Simulation summary

According to r2SCAN meta-GGA, the (013) surface of NiWB$_2$ (Pmma, orthorhombic) (no spin) has a surface energy γ of 2.57 J m-2.
At the r2SCAN meta-GGA level, the (112) surface of ZrCuGe (Pnma) shows a surface energy γ of 1.74 J m-2.
According to r2SCAN meta-GGA, the (110) surface of α-MgH2 (P42/mnm) has a surface energy γ of 0.57 J m-2.